First-principles data

Compound & Space group & Theory & Magnetic moment [μB per atom] \\
\hline
LaSF & P4/nmm & r²SCAN & 0.00 \\
Mg$_{32}$GeC$_{15}$ & Im$\bar{3}$m, No. 229 & r2SCANh & 0.00 \\
Ga$_{7}$Ag$_{8}$SbO$_{16}$ & P1, No. 1 & r2SCANh & 0.00 \\
Ga$_{3}$SiCN$_{3}$ & P3m1, No. 156 & r2SCAN+rVV10 & 0.00 \\